| compound | system | functional | remark | result |
|---|---|---|---|---|
| Mg in place of one Si atom 3.8 Å below the Co/Si-terminated CoSi2(110) surface | - | RPBE on rescaled rev-vdW-DF2 geometries | the same calculation in rev-vdW-DF2 missed its lab check on pure metals | substitution energy (Mg taken from solid Mg, Si returned to solid Si) 1.17 eV |
| palladium incorporated at one Si lattice site 4.2 Å beneath the TaSi$_{2}$(10$\bar{1}$2) surface (Si-terminated) | - | RPBE on rescaled rev-vdW-DF2 geometries | the same calculation in rev-vdW-DF2 missed its lab check on pure metals | substitution energy (Pd taken from solid Pd, Si returned to solid Si) 1.19 eV |
| La substituting for Ru in amorphous Ru$_{50}$Zr$_{50}$ | unweighted average over sites | RPBE on r²SCAN geometries | not checked against measurements; a learned potential made the glass | substitution energy (against bulk La and bulk Ru) 1.85 eV |
| substitutional Nb at the Co site 4.3 Å below the Co/Si-terminated CoSi(100) surface | - | BEEF-vdW on rescaled rev-vdW-DF2 geometries | the same calculation in rev-vdW-DF2 missed its lab check on pure metals; the clean slab may be magnetic | substitution energy (Nb taken from solid Nb, Co returned to ferromagnetic solid Co) 2.42 eV |
| In in place of one Ti atom 0.2 Å below the Si/Ti-terminated Ti5Si3(0001) surface | - | RPBE on rescaled rev-vdW-DF2 geometries | the same calculation in rev-vdW-DF2 missed its lab check on pure metals | substitution energy (In taken from gaseous InH3 minus 3/2 H2, Ti returned to solid Ti) -1.38 eV; segregation energy (from the like site 5.1 Å deep, negative if this site is favored) -1.59 eV |
| Pd_Si defect 4.5 Å beneath the Mo/Si-terminated tetragonal MoSi$_{2}$(110) surface | - | BEEF-vdW on rescaled rev-vdW-DF2 geometries | the same calculation in rev-vdW-DF2 missed its lab check on pure metals | substitution energy (Pd taken from solid Pd, Si returned to solid Si) 2.43 eV |
| Pt on Ni's site in amorphous Ni55W45 | mean over sites | RPBE on r²SCAN geometries | not checked against measurements; a learned potential made the glass | substitution energy (against bulk Pt and bulk Ni) -0.16 eV |
| Nb substituting for Ru in amorphous Ru$_{50}$Ti$_{50}$ | unweighted average over sites | RPBE on r²SCAN geometries | not checked against measurements; a learned potential made the glass | substitution energy (against bulk Nb and bulk Ru) 0.67 eV |
| Au on Ta's site in amorphous Ni50Ta50 | mean over sites | r2SCAN meta-GGA | not checked against measurements; a learned potential made the glass; only 2 sites gave a value | substitution energy (against bulk Au and bulk Ta) 0.02 eV |
| La on Ta's site in amorphous Ta4N | mean over sites | PBEsol on r²SCAN geometries | not checked against measurements; a learned potential made the glass | substitution energy (against bulk La and bulk Ta) 2.17 eV |
| Mg substituting for Mo in amorphous Mo$_{2}$C | unweighted average over sites | r2SCAN meta-GGA | not checked against measurements; a learned potential made the glass | substitution energy (against bulk Mg and bulk Mo) 0.66 eV |
| Au on Ru's site in amorphous Ru80P20 | mean over sites | PBEsol on r²SCAN geometries | not checked against measurements; a learned potential made the glass | substitution energy (against bulk Au and bulk Ru) 0.78 eV |
| substitutional Sc at a site 3.0 Å below the Mo(100) surface | - | r²SCAN+rVV10 on rescaled rev-vdW-DF2 geometries | the same calculation in rev-vdW-DF2 missed its lab check on pure metals | substitution energy (Sc taken from solid Sc, Mo returned to solid Mo) -0.10 eV; segregation energy (from the like site 4.6 Å deep, negative if this site is favored) -0.60 eV |
| Sc-terminated ScSi(010) with one Si atom replaced by Sc at a depth of 5.4 Å | axes c < a < b | r²SCAN+rVV10 on rescaled rev-vdW-DF2 geometries | the same calculation in rev-vdW-DF2 missed its lab check on pure metals; run without spin, though it may be magnetic | substitution energy (Sc taken from solid Sc, Si returned to solid Si) 3.33 eV |
| C49-TiSi$_{2}$(021), Si-terminated, with one Si at 5.4 Å depth replaced by Sc | lattice parameters a < c < b | r²SCAN+rVV10 on rescaled rev-vdW-DF2 geometries | the same calculation in rev-vdW-DF2 missed its lab check on pure metals; the real surface would probably be partly covered by its own adatoms | substitution energy (Sc taken from solid Sc, Si returned to solid Si) 1.10 eV |
| Rh in place of one Al atom in the top plane of the Al/Sc-terminated Al3Sc(111) surface | Rh relaxes off the site | BEEF-vdW on rescaled rev-vdW-DF2 geometries | the same calculation in rev-vdW-DF2 missed its lab check on pure metals | substitution energy (Rh taken from solid Rh, Al returned to solid Al) -0.59 eV; segregation energy (from the like site 4.9 Å deep, negative if this site is favored) 0.34 eV |